Relaxed structures from a DFT study of a free-standing (111) film of 6 cation layers cut from polar orthorhombic (Pca21) ZrO2; polar axis c, with 1 × (OH⁻ added on the positive face and H⁺ added on the negative face) per 46 Å² cell

They can include metastable forms, forms that only their symmetry keeps from distorting, and reference structures, such as a clean host or a free molecule. Many lattices were held, and may come from another functional. Learned potentials proposed many of the starting structures, and made any amorphous part.

A film (2 H, 49 O and 24 Zr atoms), relaxed in r2SCAN+rVV10:
75
Lattice="7.1749 0 0 3.5716 6.3778 0 0 0 32.9" pbc="T T F"
H 5.691 5.345 7.013
O 5.69 4.59 7.612
O 0.729 0.34 8.095
O 8.749 5.726 8.097
O 3.66 2.527 8.267
Zr 3.624 4.897 8.76
Zr 5.264 1.286 9.011
Zr 1.839 1.723 9.03
O 6.907 2.597 9.03
Zr 7.213 4.655 9.129
O 3.364 0.296 9.667
O 9.13 3.747 9.793
O 5.037 4.69 10.131
O 6.362 0.008 10.286
O 1.59 1.427 11.047
O 4.648 2.056 10.952
O 7.261 4.627 11.326
Zr 3.49 0.443 11.818
Zr 5.371 3.697 11.927
Zr 8.857 3.378 11.984
Zr 7.192 0.217 12.101
O 3.35 4.488 12.251
O 6.983 2.288 12.623
O 5.488 5.781 12.794
O 5.162 0.173 12.92
O 2.862 2.002 13.167
O 8.21 4.065 13.946
O 5.179 3.436 14.027
O 7.258 0.269 14.356
Zr 7.051 2.454 14.764
Zr 8.962 5.713 14.878
Zr 5.253 5.376 14.961
O 3.376 0.123 15.109
Zr 3.587 2.252 15.057
O 3.376 4.303 15.603
O 5.457 1.424 15.734
O 1.575 2.169 15.863
O 6.44 4.023 16.142
O 4.64 6.068 16.928
O 8.752 5.465 16.984
O 3.653 2.279 17.319
Zr 3.451 4.47 17.741
Zr 1.783 1.364 17.84
Zr 5.253 1.014 17.912
O 6.952 2.131 18.05
Zr 7.158 4.268 18.021
O 6.945 6.321 18.566
O 9.022 3.45 18.697
O 5.149 4.163 18.829
O 10.033 6.049 19.095
O 4.662 1.679 19.89
O 1.599 1.128 19.967
O 7.215 4.298 20.283
Zr 3.446 0.115 20.683
Zr 5.358 3.354 20.811
Zr 8.808 3.059 20.928
O 3.352 4.147 21.009
Zr 3.567 6.312 20.969
O 6.934 1.949 21.543
O 5.414 5.474 21.647
O 8.735 6.117 21.759
O 2.91 1.685 22.084
O 5.172 3.184 22.912
O 8.186 3.709 22.873
O 3.631 6.359 23.242
Zr 7.013 2.093 23.75
Zr 8.898 5.473 23.704
Zr 5.145 5.013 23.765
Zr 3.409 1.994 23.989
O 6.872 6.054 24.048
O 5.275 1.11 24.498
O 3.271 4.137 24.484
O 1.55 1.754 24.731
O 6.263 3.642 25.123
H 6.765 3.937 25.887

A film (2 H, 49 O and 24 Zr atoms), relaxed in r2SCAN+rVV10:
75
Lattice="7.1749 0 0 3.5716 6.3778 0 0 0 33" pbc="T T F"
H 5.691 5.356 6.993
O 5.688 4.602 7.593
O 0.728 0.352 8.074
O 8.747 5.738 8.079
O 3.657 2.539 8.248
Zr 3.622 4.909 8.737
Zr 5.262 1.297 8.99
Zr 1.836 1.735 9.013
O 6.904 2.608 9.011
Zr 7.21 4.666 9.112
O 3.36 0.308 9.647
O 9.126 3.759 9.774
O 5.034 4.698 10.11
O 6.362 0.021 10.266
O 4.645 2.067 10.933
O 1.586 1.441 11.03
O 7.257 4.639 11.308
Zr 3.484 0.457 11.797
Zr 5.365 3.709 11.91
Zr 8.853 3.391 11.964
Zr 7.186 0.231 12.085
O 3.345 4.501 12.233
O 6.978 2.302 12.607
O 5.482 5.795 12.775
O 5.157 0.184 12.901
O 2.86 2.015 13.149
O 8.207 4.077 13.928
O 5.174 3.451 14.01
O 7.251 0.282 14.341
Zr 7.045 2.468 14.748
Zr 5.248 5.39 14.943
Zr 8.955 5.726 14.859
Zr 3.58 2.266 15.041
O 3.371 0.136 15.089
O 3.37 4.317 15.588
O 5.449 1.439 15.717
O 1.57 2.181 15.845
O 6.439 4.038 16.124
O 4.639 6.08 16.911
O 8.745 5.481 16.967
O 3.643 2.292 17.307
Zr 3.443 4.484 17.724
Zr 1.773 1.377 17.825
Zr 5.246 1.027 17.896
O 6.945 2.146 18.032
Zr 7.148 4.285 18.006
O 6.94 6.335 18.558
O 9.011 3.469 18.682
O 5.142 4.175 18.808
O 10.029 6.064 19.077
O 1.589 1.147 19.949
O 4.667 1.687 19.879
O 7.204 4.314 20.277
Zr 3.438 0.132 20.679
Zr 5.345 3.372 20.793
Zr 8.799 3.074 20.909
O 3.342 4.164 20.983
Zr 3.549 6.329 20.954
O 6.935 1.966 21.54
O 5.393 5.498 21.629
O 8.728 6.132 21.759
O 2.908 1.715 22.054
O 5.17 3.21 22.885
O 8.198 3.721 22.875
O 3.611 6.367 23.24
Zr 7.014 2.111 23.736
Zr 5.138 5.036 23.75
Zr 8.883 5.485 23.713
Zr 3.403 2.007 23.964
O 6.875 6.092 23.964
O 5.275 1.152 24.525
O 3.293 4.144 24.497
O 1.555 1.734 24.707
O 6.365 3.722 25.103
H 6.17 3.468 26.007

A film (2 H, 49 O and 24 Zr atoms), relaxed in r2SCAN+rVV10:
75
Lattice="7.1749 0 0 3.5716 6.3778 0 0 0 33" pbc="T T F"
H 8.708 3.776 6.98
O 8.136 3.331 7.614
O 0.965 0.119 8.208
O 8.809 5.856 8.26
O 3.649 2.617 8.43
Zr 1.745 1.77 9.024
Zr 3.48 4.984 9.045
Zr 5.135 1.377 9.212
Zr 7.337 4.588 9.295
O 6.827 2.517 9.407
O 3.374 0.264 9.796
O 5.187 4.545 10.043
O 9.118 3.79 10.05
O 6.4 0.006 10.44
O 1.586 1.438 11.145
O 4.577 2.064 11.147
O 7.277 4.652 11.491
Zr 3.457 0.441 11.934
Zr 5.394 3.723 12.016
Zr 8.875 3.359 12.142
Zr 7.194 0.264 12.265
O 3.392 4.494 12.307
O 6.971 2.315 12.761
O 5.466 5.784 12.905
O 5.158 0.179 13.053
O 2.818 1.996 13.326
O 5.17 3.448 14.142
O 8.218 4.074 14.095
O 7.256 0.286 14.494
Zr 7.04 2.477 14.905
Zr 8.947 5.735 15.007
Zr 5.243 5.379 15.093
O 3.363 0.131 15.239
Zr 3.577 2.267 15.191
O 3.369 4.317 15.733
O 5.446 1.439 15.868
O 1.562 2.186 16.007
O 6.423 4.034 16.276
O 8.739 5.477 17.117
O 4.632 6.079 17.059
O 3.641 2.293 17.452
Zr 3.438 4.484 17.871
Zr 5.24 1.027 18.044
Zr 1.769 1.377 17.972
O 6.939 2.145 18.184
Zr 7.147 4.283 18.159
O 6.933 6.335 18.699
O 9.01 3.465 18.833
O 5.135 4.177 18.961
O 10.023 6.064 19.227
O 4.648 1.694 20.022
O 1.586 1.143 20.101
O 7.202 4.314 20.414
Zr 3.433 0.131 20.816
Zr 5.344 3.37 20.942
Zr 8.795 3.074 21.062
O 3.339 4.163 21.143
Zr 3.553 6.329 21.101
O 6.921 1.966 21.673
O 5.401 5.489 21.778
O 8.723 6.135 21.892
O 2.893 1.701 22.218
O 5.158 3.198 23.043
O 8.169 3.729 23.004
O 0.049 0.001 23.375
Zr 8.886 5.491 23.837
Zr 7.001 2.111 23.88
Zr 5.132 5.03 23.892
Zr 3.397 2.01 24.122
O 6.857 6.074 24.181
O 5.264 1.126 24.63
O 3.258 4.156 24.612
O 1.537 1.779 24.867
O 6.247 3.661 25.252
H 6.745 3.952 26.02
